| compound | space group | case | functional | remark | result |
|---|---|---|---|---|---|
| Ta3Ru4Cu | Pmmm | neutral Ta vacancy (14-fold site), 32-atom cell, from the pure elements | r²SCAN | - | E_f 3.00 eV |
| BiSc₂O₂ | I4/mmm | - | r²SCAN | - | D(E) averaged from about 0.4 eV below to about 0.4 eV above E_F 0.118 states/eV per atom |
| SnTaSSe₃ | P3m1 | Cl incorporated on the S sublattice (Cl_{S}), 1 in 4 | rev-vdW-DF2 | doubtful: the average over energy may be far from the value at the Fermi level itself, and can even change the other way | D(E) averaged from about 0.4 eV below to about 0.4 eV above E_F 0.351 states/eV per atom |
| Ba2Au3Sn4As | P-4m2 | neutral Au-on-Sn antisite (site 1 of 3), 30-atom cell | r²SCAN | - | mean outward relaxation of the nearest neighbours around the defect 0.049 angstrom; maximum host-atom displacement 0.061 angstrom |